Computed values

Calculations on an O atom (bonded to 1 In, 2 Ga and 1 Zn; 3.95 Å from the defect) at interstitial H (charge -1; as a hydroxyl; nearest metals Ga at 2.6 Å, Zn at 2.6 Å, Zn at 2.8 Å, In at 2.9 Å and In at 3.1 Å) in InGaZnO4 in the amorphous phase with LAK on r²SCAN geometries (remark: such values missed their lab check; a learned potential made the glass; metals trap two of the electrons, and in HSE06 such forms are almost never as stable as charge +1) yield an electric quadrupole coupling constant C_Q of the O-17 nucleus of -2.22 MHz.
With PBEsol ΔSCF on r²SCAN geometries, we obtain for a Zr atom (bonded to 5 O at 2.04 to 2.15 Å and 2 Pt at 2.83 to 3.41 Å; 2.5 Å into the amorphous ZrO2 from the electrode's outer plane) in a stack of a-ZrO2 between platinum (111) contacts (remark: atoms' shifts narrowly missed their lab check; one small model of the interface; the oxide's binding energies are probably too high) a Zr 3d XPS binding energy difference (solid vs. Fermi level minus gas-phase ZrF4 vs. vacuum level) of -10.13 eV.